Computed values

crystal	space group	case	functional	remark	result
RbReCl6	R-3, rhombohedral	-1% biaxial strain in the (10-10) plane	r2SCAN meta-GGA	-	lattice constant c 8.502 angstrom; density 3.751 g/cm3; mean nearest-neighbor separation 2.461 angstrom; minimum first-shell coordination distance d_min of Rb 3.462 angstrom; longest Rb–neighbour distance in the first coordination sphere 3.690 angstrom; out-of-plane strain normal to (10-10) 0.989 %
ZrAl3-type Pd3In	I4/mmm	-2% biaxial strain in the (100) plane	r2SCAN meta-GGA	-	lattice constant c 15.00 angstrom; density 11.47 g/cm3; mean nearest-neighbor separation 2.739 angstrom; minimum first-shell coordination distance d_min of In 2.732 angstrom; longest In–neighbour distance in the first coordination sphere 2.897 angstrom; out-of-plane strain normal to (100) 2.432 %
ZnMoO4	I4_1/a, tetragonal	-	r2SCAN meta-GGA	doubtful: two programs disagree under PBEsol	lattice constant c 11.76 angstrom
InAl3Sb4	I-42m, tetragonal	-2% biaxial strain in the (100) plane	r2SCAN meta-GGA	-	lattice constant c 12.27 angstrom; density 4.709 g/cm3; mean nearest-neighbor separation 2.673 angstrom; minimum first-shell coordination distance d_min of In 2.803 angstrom; longest In–neighbour distance in the first coordination sphere 2.803 angstrom; out-of-plane strain normal to (100) 1.909 %
CsAuZrF6	C2, monoclinic	-	GGA-PBEsol	doubtful	lattice constant c 5.953 angstrom
Ba2Nb2Se2OF2	I4/mmm, tetragonal	-	r2SCAN meta-GGA	doubtful	lattice constant c 19.30 angstrom
Ti2NiAu	P4mm, tetragonal	-1.2% biaxial strain in the (100) plane	r2SCAN meta-GGA	-	lattice constant c 5.953 angstrom; density 9.752 g/cm3; mean nearest-neighbor separation 2.614 angstrom; minimum first-shell coordination distance d_min of Ti 2.526 angstrom; longest Ti–neighbour distance in the first coordination sphere 3.214 angstrom; out-of-plane strain normal to (100) 1.527 %
Hf3PtS3Se5	P3m1, trigonal	-	r2SCAN+rVV10	doubtful	lattice constant c 23.63 angstrom